DFT results

According to ωB97M-V//ωB97X-D3(BJ), gaseous SbH2F (name: fluorodihydridoantimony) has a proportion of Sb 5p character in the vertically ionised molecular orbital of 53 %, a proportion of Sb 5s character in the vertically ionised molecular orbital of 17 %, a proportion of H 1s character in the vertically ionised molecular orbital of 17 %, a proportion of F 2p character in the vertically ionised molecular orbital of 10 % and a hole-orbital RMS radius (vertical ionisation) of 1.7 angstrom. According to ωB97M-V//ωB97X-D3(BJ), gaseous SbHBr (name: bromohydridoantimony) has a proportion of Sb 5p character in the vertically ionised molecular orbital of 85 %, a proportion of Br 4p character in the vertically ionised molecular orbital of 14 % and a hole-orbital RMS radius (vertical ionisation) of 1.8 angstrom. At the ωB97M-V//ωB97X-D3(BJ) level, gaseous Sb(OMe) (name: methoxoantimony) shows a proportion of Sb 5p character in the vertically ionised molecular orbital of 84 %, a proportion of O 2p character in the vertically ionised molecular orbital of 13 % and a hole-orbital RMS radius (vertical ionisation) of 1.8 angstrom. At the ωB97M-V//ωB97X-D3(BJ) level, gaseous Sb(SiH3) (name: (silyl)antimony) shows a proportion of Sb 5p character in the vertically ionised molecular orbital of 94 %, a proportion of H 1s character in the vertically ionised molecular orbital of 4 % and a hole-orbital RMS radius (vertical ionisation) of 1.7 angstrom. At the ωB97M-V//ωB97X-D3(BJ) level, gaseous SbHCl (name: chlorohydridoantimony) shows a proportion of Sb 5p character in the vertically ionised molecular orbital of 87 %, a proportion of Cl 3p character in the vertically ionised molecular orbital of 11 % and a hole-orbital RMS radius (vertical ionisation) of 1.8 angstrom. According to ωB97M-V//ωB97X-D3(BJ), gaseous SbI2 (name: antimony diiodide) has a proportion of Sb 5p character in the vertically ionised molecular orbital of 72 %, a proportion of I 5p character in the vertically ionised molecular orbital of 26 % and a hole-orbital RMS radius (vertical ionisation) of 2.1 angstrom. According to ωB97M-V//ωB97X-D3(BJ), gaseous SbBr2 (name: antimony dibromide) has a proportion of Sb 5p character in the vertically ionised molecular orbital of 76 %, a proportion of Br 4p character in the vertically ionised molecular orbital of 22 % and a hole-orbital RMS radius (vertical ionisation) of 1.9 angstrom. According to ωB97M-V//ωB97X-D3(BJ), gaseous SbHF2 (name: difluorohydridoantimony) has a proportion of Sb 5p character in the vertically ionised molecular orbital of 40 %, a proportion of H 1s character in the vertically ionised molecular orbital of 20 %, a proportion of F 2p character in the vertically ionised molecular orbital of 19 %, a proportion of Sb 5s character in the vertically ionised molecular orbital of 18 % and a hole-orbital RMS radius (vertical ionisation) of 1.7 angstrom. According to ωB97M-V//ωB97X-D3(BJ), gaseous SbH2(SiH3) (name: dihydrido(silyl)antimony) has a proportion of Sb 5p character in the vertically ionised molecular orbital of 65 %, a proportion of Si 3p character in the vertically ionised molecular orbital of 12 %, a proportion of Sb 5s character in the vertically ionised molecular orbital of 12 %, a proportion of H 1s character in the vertically ionised molecular orbital of 8 % and a hole-orbital RMS radius (vertical ionisation) of 1.9 angstrom.